DFT results

When the reaction OH* + nPrCOOH → C4H7O2* + H2O (nPrCOOH = butanoic acid) on methylated amorphous SiO₂ with 2.8 Si-CH₃/nm² and 1.4 OH/nm² (model of SiOCH) (cell footprint 1.45 nm²) is calculated with ωB97M-V//r2SCAN+rVV10 (remark: r2SCAN+rVV10 missed its lab check on barriers; one patch of a glass that a learned potential made; the slab may have a lower form), the activation barrier (from the adsorbed state) is 0.90 eV and the transition-state energy (relative to the separated reactants) is -0.07 eV.
We ran HSE06-D3(BJ)//r2SCAN+rVV10 on the reaction Ge-H* + InMe3 → Ge-InMe2* + CH4 (ligand exchange on a hydrogen-ended surface) on H-terminated Ge(100)-(2×1) with one H per dimer atom (cell cross-section 1.28 nm² parallel to the surface) (remark: not checked against measurements) and found that its activation barrier (from the adsorbed state) is 0.89 eV, its transition-state energy (relative to the separated reactants) is 0.21 eV, its reverse barrier (from the adsorbed products) is 2.00 eV and its overall barrier (largest rise from any state to a later one, desorption included) is 0.89 eV.
When the reaction SiHCl3(g) → SiHCl2* + Cl* (dissociative adsorption) at two bonded surface atoms (bare Ge and bare Ge) on otherwise hydrogen-terminated Si(110) surface (cell cross-section 1.25 nm² parallel to the surface) is calculated with HSE06-D3(BJ)//r2SCAN+rVV10 with a CCSD(T) cluster correction (remark: r2SCAN+rVV10 missed its lab check on barriers), the activation barrier (from the adsorbed state) is 0.52 eV, the transition-state energy (relative to the separated reactants) is 0.08 eV, the reverse barrier is 1.85 eV and the overall barrier (largest rise from any state to a later one) is 0.52 eV.
We ran r2SCAN+rVV10 on the etch step (*N)2(*NH)SiF + H2O(g) → (*N)(*NH)SiF(OH) + *NH (H2O breaking the Si-N back bond (to *N)) on β-Si₃N₄(0001) surface with 6.0 OH groups and 6.0 NH groups per nm² (computational cell spanning 1.50 nm² in the surface plane) (remark: this method missed its lab check on barriers; a higher saddle may lie on the way; the saddle covers only a later part of the step; the saddle may be that of another motion; the surface is metastable, as it has a lower form) and found that its activation barrier (from the adsorbed state) is 1.78 eV and its transition-state energy (relative to the separated reactants) is 1.20 eV.
When the reaction Hf(NMe2)4 → C8H23HfN4* + H* (by C-H scission; Hf(NMe2)4 = tetrakis(dimethylamido)hafnium) at a full inhibitor layer of ethanol (bound by EtOH → C2H5O* + ½ H2; 6.7 per nm²), less one molecule per cell, on clean W(110) surface (cell footprint 1.48 nm²) is calculated with optB88-vdW//r2SCAN+rVV10 (remark: not checked against measurements; its electronic state is in doubt; the reference layer relaxed to a lower form), the activation barrier (from the adsorbed state) is 1.44 eV.
When the reaction iPrOH → OiPr* + H* (by O-H scission, with the H going to the surface's N; iPrOH = isopropanol) on TiN (100), bare (cell footprint 1.16 nm²) is calculated with r2SCAN+rVV10 (remark: this method missed its lab check on barriers; its electronic state is in doubt), the activation barrier (from the adsorbed state) is 0.36 eV.
When the reaction Ru(chd)(CO)3 → C9H7O3Ru* + H* (by C-H scission; Ru(chd)(CO)3 = tricarbonyl(1,3-cyclohexadiene)ruthenium) on bare Ru(0001) (1.01 nm² cell) is calculated with rev-vdW-DF2//r2SCAN+rVV10 (remark: r2SCAN+rVV10 missed its lab check on barriers; a lower path may exist), the activation barrier (from the adsorbed state) is 1.18 eV and the transition-state energy (relative to the separated reactants) is -2.40 eV.
We ran rev-vdW-DF2//r2SCAN+rVV10 on the reaction SiHCl* → SiCl* + H* (decomposition of an adsorbed fragment; the group's H moves to a surface Si atom that is two bonds from its site) bridging the two atoms of one dimer (Si and Si) on otherwise bare Si(001)-(2×1) (cell cross-section 2.36 nm² parallel to the surface) (remark: r2SCAN+rVV10 missed its lab check on barriers; the path was followed in a higher electronic state) and found that its activation barrier is 0.90 eV and its reverse barrier is 0.92 eV.
When the ligand transfer F* + CCl4 → Cl* + CFCl3, which hands Cl to a top Al atom (originally bonded to 3 O and 3 F) on fluorinated α-Al2O3(0001), with 15.3 F per nm² (1.37 nm² cell) is calculated with RPBE//r2SCAN+rVV10 (remark: r2SCAN+rVV10 missed its lab check on barriers; a lower path may exist; a surface atom is also pulled from its site), the activation barrier (from the adsorbed state) is 2.27 eV and the transition-state energy (relative to the separated reactants) is 2.45 eV.
We ran RPBE//r2SCAN+rVV10 on the etch step *Hf + *OH + HCl(g) → *Hf-Cl + H2O(g) (HCl turning OH into H2O; once the site has reacted with 1 HCl) on HfO₂(1̄11) (monoclinic phase, bare surface) (simulation cell with a 1.31 nm² cross-section parallel to the surface) (remark: not checked against measurements; a barrierless path may exist) and found that its activation barrier (from the adsorbed state) is 0.13 eV, its transition-state energy (relative to the separated reactants) is 0.15 eV and its reverse barrier (from the adsorbed products) is 0.33 eV.
We ran r2SCAN on r2SCAN+rVV10 geometries on the reaction Si-C + H2 → Si-H + H-C of one molecule with one Si-C bond in non-crystalline silicon oxycarbide containing 9 atom % C but no H (simulation cell Si₄₂C₁₀O₆₄) (reaction at the bond whose TS lies lowest of those examined) (remark: barely checked against measurements; the glass is a bond-switching model; probably about 0.2 eV too low, to judge by coupled cluster on molecules) and found that its activation barrier (from the molecule's lowest state beside the bond) is 1.58 eV.
When the reaction Si-C + NH3 → Si-NH2 + H-C of one molecule with one Si-C bond in amorphous SiCN:H with a hydrogen content of 21 at.% (simulation cell Si₄₆N₃₂C₂₆H₂₈) (one typical bond, r = 1.9 Å, θ(Si–C–X) = 107°/110°/112°, nearest neighbors of attacked Si: 2 N and 2 C, of leaving C: 2 H and 2 Si) is calculated with r2SCAN+rVV10 (remark: barely checked against measurements; the glass is a bond-switching model; other bonds change too; this glass's gap and easiest reactions may be those of defects; probably about 0.2 eV too low, to judge by coupled cluster on molecules; the highest of 2 saddles; includes the molecule's move from another atom, where it may react more easily; a higher saddle may lie on the way), the activation barrier (from the molecule's lowest state beside the bond) is 0.76 eV.